Computed values

## (B, Li)-codoped rock-salt MgO (1 B and 1 Li replacing Mg, 16 formula units), lowest arrangement found, stress-free, space group Cm, pseudocubic axes a ≤ b ≤ c
r²SCAN+rVV10 results
remark: this method missed its lab check
wavenumber of the soft transverse optical phonon polarised along a: 448 cm^-1
ω$_{soft}$ (E ∥ b): 448 cm^-1
soft-mode frequency ω$_{s}$ in the c direction: 399 cm^-1
soft-mode fraction of the ionic dielectric tensor component ε$_{ion}$,aa: 0.12
soft-mode fraction of the ionic dielectric constant along b: 0.12
soft-mode share of the c-axis lattice permittivity: 0.15

## Ruddlesden-Popper Sr5Ti4O13 with 1 Hf for Ti in 2 formula units, stress-free, space group P1, the ideal Ruddlesden-Popper cell's axes a ≤ b
DFT-PBEsol results
remark: the same calculation in r2SCAN+rVV10 missed its lab check; functionals disagree on whether it's polar; the cell is polar, so this may be a frozen ferroelectric's response
wavenumber of the soft transverse optical phonon polarised along a: 37 cm^-1
ω$_{soft}$ (E ∥ b): 37 cm^-1
soft-mode frequency ω$_{s}$ in the c direction: 206 cm^-1
soft-mode fraction of the ionic dielectric tensor component ε$_{ion}$,aa: 0.13
soft-mode fraction of the ionic dielectric constant along b: 0.13
soft-mode share of the c-axis lattice permittivity: 0.19

## perovskite SrZrO3 with 1 Si for Zr in 8 formula units, stress-free, space group R-3, pseudocubic axes a ≤ b ≤ c
r²SCAN+rVV10 results
remark: this method missed its lab check
wavenumber of the soft transverse optical phonon polarised along a: 73 cm^-1
ω$_{soft}$ (E ∥ b): 73 cm^-1
soft-mode frequency ω$_{s}$ in the c direction: 73 cm^-1
soft-mode fraction of the ionic dielectric tensor component ε$_{ion}$,aa: 0.19
soft-mode fraction of the ionic dielectric constant along b: 0.19
soft-mode share of the c-axis lattice permittivity: 0.19

## Ruddlesden-Popper phase Ba$_{4}$Zr$_{3}$O$_{10}$, (001) film at 0% biaxial strain, space group Cmce, the ideal Ruddlesden-Popper cell's axes a ≤ b
DFT-PBEsol results
remark: the same calculation in r2SCAN+rVV10 missed its lab check; its symmetry isn't settled; r2SCAN+rVV10 missed a lab check of how strain shifts anatase's soft mode
wavenumber of the soft transverse optical phonon polarised along a: 95 cm^-1
ω$_{soft}$ (E ∥ b): 95 cm^-1
soft-mode frequency ω$_{s}$ in the c direction: 126 cm^-1
soft-mode fraction of the ionic dielectric tensor component ε$_{ion}$,aa: 0.37
soft-mode fraction of the ionic dielectric constant along b: 0.37
soft-mode share of the c-axis lattice permittivity: 0.46

## anatase TiO2 with 1 Zn for Ti and 2 interstitial H in 16 formula units, lowest arrangement found, stress-free, space group P1, the ideal anatase cell's axes a ≤ b
r²SCAN+rVV10 results
remark: this method missed its lab check
wavenumber of the soft transverse optical phonon polarised along a: 246 cm^-1
ω$_{soft}$ (E ∥ b): 246 cm^-1
soft-mode frequency ω$_{s}$ in the c direction: 333 cm^-1
soft-mode fraction of the ionic dielectric tensor component ε$_{ion}$,aa: 0.18
soft-mode fraction of the ionic dielectric constant along b: 0.20
soft-mode share of the c-axis lattice permittivity: 0.51

## Sr$_{5}$Ti$_{4}$O$_{13}$:Ca (Ruddlesden-Popper structure, 1 Ca in place of Sr per 2 f.u.), stress-free, space group P1, the ideal Ruddlesden-Popper cell's axes a ≤ b
DFT-PBEsol results
remark: the same calculation in r2SCAN+rVV10 missed its lab check; the cell is polar, so this may be a frozen ferroelectric's response
wavenumber of the soft transverse optical phonon polarised along a: 35 cm^-1
ω$_{soft}$ (E ∥ b): 47 cm^-1
soft-mode frequency ω$_{s}$ in the c direction: 157 cm^-1
soft-mode fraction of the ionic dielectric tensor component ε$_{ion}$,aa: 0.86
soft-mode fraction of the ionic dielectric constant along b: 0.25
soft-mode share of the c-axis lattice permittivity: 0.10

## TiO$_{2}$ in the anatase structure with Ti-site substitution of 4 Ce per 8 f.u., one quasi-random cell, stress-free, space group P21, the ideal anatase cell's axes a ≤ b
DFT (LDA) results
remark: the same calculation in r2SCAN+rVV10 missed its lab check; the anatase cell is probably only metastable; the anatase cell is partly reconstructed; functionals disagree on how polar it is; one mode may be slightly unstable
wavenumber of the soft transverse optical phonon polarised along a: 228 cm^-1
ω$_{soft}$ (E ∥ b): 228 cm^-1
soft-mode fraction of the ionic dielectric tensor component ε$_{ion}$,aa: 0.11
soft-mode fraction of the ionic dielectric constant along b: 0.11
soft-mode share of the c-axis lattice permittivity: 0.15

## anatase TiO2 with 1 Er for Ti and 1 interstitial H in 16 formula units, lowest arrangement found, stress-free, space group Pm, the ideal anatase cell's axes a ≤ b
DFT (LDA) results
remark: the same calculation in r2SCAN+rVV10 missed its lab check
wavenumber of the soft transverse optical phonon polarised along a: 30 cm^-1
ω$_{soft}$ (E ∥ b): 108 cm^-1
soft-mode frequency ω$_{s}$ in the c direction: 331 cm^-1
soft-mode fraction of the ionic dielectric tensor component ε$_{ion}$,aa: 0.16
soft-mode fraction of the ionic dielectric constant along b: 0.11
soft-mode share of the c-axis lattice permittivity: 0.23

## perovskite-type CaTiO$_{3}$ containing 1 K on Ca sites and 1 Ta on Ti sites per 8 formula units, one quasi-random cell, stress-free, space group P1, pseudocubic axes a ≤ b ≤ c
DFT (LDA) results
remark: the same calculation in r2SCAN+rVV10 missed its lab check; the perovskite cell's tilts and polarity may come from its cation order; the cell is polar, so this may be a frozen ferroelectric's response
wavenumber of the soft transverse optical phonon polarised along a: 95 cm^-1
ω$_{soft}$ (E ∥ b): 48 cm^-1
soft-mode frequency ω$_{s}$ in the c direction: 125 cm^-1
soft-mode fraction of the ionic dielectric tensor component ε$_{ion}$,aa: 0.14
soft-mode fraction of the ionic dielectric constant along b: 0.71
soft-mode share of the c-axis lattice permittivity: 0.10

## Ruddlesden-Popper Sr5Ti4O13 with 2 Ba for Sr in 2 formula units, lowest arrangement found, stress-free, space group Cc, the ideal Ruddlesden-Popper cell's axes a ≤ b
DFT-PBEsol results
remark: the same calculation in r2SCAN+rVV10 missed its lab check; functionals disagree on whether it's polar; the cell is polar, so this may be a frozen ferroelectric's response
wavenumber of the soft transverse optical phonon polarised along a: 79 cm^-1
ω$_{soft}$ (E ∥ b): 79 cm^-1
soft-mode frequency ω$_{s}$ in the c direction: 167 cm^-1
soft-mode fraction of the ionic dielectric tensor component ε$_{ion}$,aa: 0.42
soft-mode fraction of the ionic dielectric constant along b: 0.42
soft-mode share of the c-axis lattice permittivity: 0.19

## perovskite-phase BaZrO$_{3}$ with 1 magnesium and 2 niobium co-substituted for zirconium in every 8 formula units, lowest arrangement found, stress-free, space group P4/m, pseudocubic axes a ≤ b ≤ c
DFT-PBEsol results
remark: the same calculation in r2SCAN+rVV10 missed its lab check
wavenumber of the soft transverse optical phonon polarised along a: 77 cm^-1
ω$_{soft}$ (E ∥ b): 77 cm^-1
soft-mode frequency ω$_{s}$ in the c direction: 103 cm^-1
soft-mode fraction of the ionic dielectric tensor component ε$_{ion}$,aa: 0.16
soft-mode fraction of the ionic dielectric constant along b: 0.16
soft-mode share of the c-axis lattice permittivity: 0.49

## perovskite BaZrO$_{3}$:In,F (1 In_Zr + 1 F_O per 8 f.u.), lowest arrangement found, stress-free, space group Pm, pseudocubic axes a ≤ b ≤ c
DFT (LDA) results
remark: the same calculation in r2SCAN+rVV10 missed its lab check; the cell is polar, so this may be a frozen ferroelectric's response
wavenumber of the soft transverse optical phonon polarised along a: 115 cm^-1
ω$_{soft}$ (E ∥ b): 103 cm^-1
soft-mode frequency ω$_{s}$ in the c direction: 129 cm^-1
soft-mode fraction of the ionic dielectric tensor component ε$_{ion}$,aa: 0.39
soft-mode fraction of the ionic dielectric constant along b: 0.39
soft-mode share of the c-axis lattice permittivity: 0.30

## a (110) superlattice of perovskite BaTiO3 and BaSnO3, 2 and 2 cation planes in turn, stress-free, space group Pma2, pseudocubic axes a ≤ b
r²SCAN+rVV10 results
remark: this method missed its lab check; the cell is polar, so this may be a frozen ferroelectric's response
wavenumber of the soft transverse optical phonon polarised along a: 79 cm^-1
ω$_{soft}$ (E ∥ b): 79 cm^-1
soft-mode frequency ω$_{s}$ in the c direction: 142 cm^-1
soft-mode fraction of the ionic dielectric tensor component ε$_{ion}$,aa: 0.16
soft-mode fraction of the ionic dielectric constant along b: 0.16
soft-mode share of the c-axis lattice permittivity: 0.18

## perovskite (SrZrO$_{3}$)_8 containing 1 substitutional C at Zr positions, stress-free, space group P1, pseudocubic axes a ≤ b ≤ c
DFT-PBEsol results
remark: the same calculation in r2SCAN+rVV10 missed its lab check
wavenumber of the soft transverse optical phonon polarised along a: 206 cm^-1
ω$_{soft}$ (E ∥ b): 143 cm^-1
soft-mode frequency ω$_{s}$ in the c direction: 53 cm^-1
soft-mode fraction of the ionic dielectric tensor component ε$_{ion}$,aa: 0.14
soft-mode fraction of the ionic dielectric constant along b: 0.11
soft-mode share of the c-axis lattice permittivity: 0.08

## (111) MgO/ZnO superlattice in the rock-salt structure, 1 and 1 cation planes in turn, stress-free, space group R-3m, pseudocubic axes a ≤ b ≤ c
r²SCAN+rVV10 results
remark: this method missed its lab check
wavenumber of the soft transverse optical phonon polarised along a: 177 cm^-1
ω$_{soft}$ (E ∥ b): 177 cm^-1
soft-mode frequency ω$_{s}$ in the c direction: 177 cm^-1
soft-mode fraction of the ionic dielectric tensor component ε$_{ion}$,aa: 0.27
soft-mode fraction of the ionic dielectric constant along b: 0.27
soft-mode share of the c-axis lattice permittivity: 0.27

## rocksalt MgO with 2 Hf_Mg and 2 V_Mg per 16 f.u., lowest arrangement found, stress-free, space group C2/m, pseudocubic axes a ≤ b ≤ c
DFT (LDA) results
remark: the same calculation in r2SCAN+rVV10 missed its lab check
wavenumber of the soft transverse optical phonon polarised along a: 383 cm^-1
ω$_{soft}$ (E ∥ b): 239 cm^-1
soft-mode frequency ω$_{s}$ in the c direction: 239 cm^-1
soft-mode fraction of the ionic dielectric tensor component ε$_{ion}$,aa: 0.22
soft-mode fraction of the ionic dielectric constant along b: 0.19
soft-mode share of the c-axis lattice permittivity: 0.19

## perovskite PbTiO3, (111) film at 0% biaxial strain, space group Cm, pseudocubic axes a ≤ b ≤ c
DFT (LDA) results
remark: the same calculation in r2SCAN+rVV10 missed its lab check; the cell is polar, so this may be a frozen ferroelectric's response; r2SCAN+rVV10 missed a lab check of how strain shifts anatase's soft mode
wavenumber of the soft transverse optical phonon polarised along a: 49 cm^-1
ω$_{soft}$ (E ∥ b): 49 cm^-1
soft-mode frequency ω$_{s}$ in the c direction: 58 cm^-1
soft-mode fraction of the ionic dielectric tensor component ε$_{ion}$,aa: 0.53
soft-mode fraction of the ionic dielectric constant along b: 0.53
soft-mode share of the c-axis lattice permittivity: 0.26

## perovskite SrHfO3 with 2 K for Sr and 1 O vacancy in 8 formula units, lowest arrangement found, stress-free, space group Pm, pseudocubic axes a ≤ b ≤ c
r²SCAN+rVV10 results
remark: this method missed its lab check
wavenumber of the soft transverse optical phonon polarised along a: 229 cm^-1
ω$_{soft}$ (E ∥ b): 229 cm^-1
soft-mode frequency ω$_{s}$ in the c direction: 135 cm^-1
soft-mode fraction of the ionic dielectric tensor component ε$_{ion}$,aa: 0.11
soft-mode fraction of the ionic dielectric constant along b: 0.16
soft-mode share of the c-axis lattice permittivity: 0.13

## perovskite-phase BaZrO$_{3}$ with 1 aluminum and 1 niobium co-substituted for zirconium in every 8 formula units, lowest arrangement found, stress-free, space group P4/m, pseudocubic axes a ≤ b ≤ c
DFT (LDA) results
remark: the same calculation in r2SCAN+rVV10 missed its lab check; its symmetry isn't settled
wavenumber of the soft transverse optical phonon polarised along a: 95 cm^-1
ω$_{soft}$ (E ∥ b): 95 cm^-1
soft-mode frequency ω$_{s}$ in the c direction: 100 cm^-1
soft-mode fraction of the ionic dielectric tensor component ε$_{ion}$,aa: 0.20
soft-mode fraction of the ionic dielectric constant along b: 0.20
soft-mode share of the c-axis lattice permittivity: 0.58